{"compound": "glassy Ge₁₃Sb₂₅Te₄₂Se₂₀", "method": "r2SCAN", "remark": "a learned potential made the glass", "DC dielectric constant": 32.2}
{"compound": "glassy Si₀.₈₆B₀.₁₄O₁.₄₂₈N₀.₃₃₅", "method": "r2SCAN+rVV10", "remark": "a learned potential made the glass", "mass density (ρ) [g/cm³]": 2.274, "Young's modulus (Y) [GPa]": 82.1, "mean coordination of the cations": 3.81, "avg. bond length [angstrom]": 1.621, "ΔE_form [eV/atom]": -2.47}
{"compound": "glassy Ge₃₇As₆Te₂₀Se₃₇", "method": "r2SCAN with HSE06's shift", "remark": "a learned potential made the glass", "refractive index (1550 nm)": 3.410}
{"compound": "glassy (ZrO₂)₀.₆₄(GeO₂)₀.₃₆", "method": "r2SCAN", "remark": "a learned potential made the glass", "DC dielectric constant": 16.4}
{"compound": "amorphous Si57K30P13 oxide", "method": "r2SCAN", "remark": "a learned potential made the glass", "DC dielectric constant": 5.23}
{"compound": "glassy (Ta₂O₅)₀.₆₉₅(ZrO₂)₀.₃₀₅", "method": "r2SCAN", "remark": "a learned potential made the glass", "DC dielectric constant": 18.7}
{"compound": "amorphous La92Ba8 oxide", "method": "r2SCAN+rVV10", "remark": "a learned potential made the glass", "mass density (ρ) [g/cm³]": 5.956, "Young's modulus (Y) [GPa]": 63.7, "mean coordination of the cations": 6.02, "avg. bond length [angstrom]": 2.455, "ΔE_form [eV/atom]": -3.58}
{"compound": "glassy Ge₁₈As₂₆S₅₆", "method": "r2SCAN with HSE06's shift", "remark": "a learned potential made the glass", "refractive index (1550 nm)": 2.354}
{"compound": "glassy B₀.₆₅Al₀.₃₅O₁.₀₁₈N₀.₃₂₁", "method": "r2SCAN with HSE06's shift", "remark": "a learned potential made the glass", "theoretical Tauc-plot optical bandgap [eV]": 5.16, "refractive index (633 nm)": 1.659}
{"compound": "glassy (Ta₂O₅)₀.₃₈₁(HfO₂)₀.₄₁₃(La₂O₃)₀.₁₁₉(Nb₂O₅)₀.₀₈₇", "method": "r2SCAN", "remark": "a learned potential made the glass", "DC dielectric constant": 20.5}
{"compound": "glassy Ti₇₀N₃₀ (at.%)", "method": "r2SCAN", "remark": "a learned potential made the glass", "mass density (ρ) [g/cm³]": 4.724, "average coordination number": 10.7, "avg. bond length [angstrom]": 2.658, "ΔE_form [eV/atom]": -1.00}
{"compound": "glassy As₂₀Sb₄₁Te₃₉", "method": "r2SCAN with HSE06's shift", "remark": "a learned potential made the glass; this method failed a lab check: Tauc gap, between like materials", "theoretical Tauc-plot optical bandgap [eV]": 0.397}